Formula; Case; Functional; Remark; Minimum Xe ion energy to give the threshold recoil (for any lasting damage) [eV]; Minimum electron energy to give the threshold recoil (for any lasting damage) [keV]
aluminum trifluoride (AlF3); primary knock-on fluorine atom, 176-atom α-AlF3 supercell at 0 K, 2-fold Al-coordinated recoil atom, direction ≈ [11-20] + 3°, 39° to the nearest bond, b = 0.2 Å for the F atom 4.8 Å ahead; r²SCAN molecular dynamics; "not checked against measurements; from the kinematics of one head-on collision with a free atom"; 48.9; 161